Computed values

Calculations on a C atom (in C2H5; bonded to 2 H and C, and to Si of the surface) of reacted GaEt3 (split into C4H10Ga (on O) and C2H5 (on Si)) on dried a-SiO2 slab with a free OH coverage of 1.4 nm⁻² and strained Si exposed at the surface (surface coverage 0.69 nm⁻²) with r²SCAN on r²SCAN+rVV10 geometries (remark: one small patch, and a learned potential made the glass; the surface is metastable, as it has a lower form; other products may be lower) yield a Bader charge of C (ground state) of -0.77 e, a Bader charge of C (with the core hole, counting its charge) of -1.39 e and an adsorbate's gain of Bader electrons with the core hole (which overstates the charge transfer) of 0.19. Calculations on interstitial Si (Si_i) in 4H-silicon carbide (4H polytype, charge +2, atom: C with 5 Si at 1.86 to 2.05 Å, 1.9 Å from the defect) with r²SCAN ΔSCF (remark: such values missed their lab check) yield a core-level C 1s binding-energy shift (relative to the same site in the perfect crystal) of 1.97 eV, a core-level C 1s binding-energy shift (relative to the mean over C's sites in the perfect crystal) of 1.94 eV, an initial-state part of the C 1s shift (relative to the same site in the perfect crystal) of 2.25 eV and a final-state (screening) part of the C 1s shift (relative to the same site in the perfect crystal) of -0.28 eV.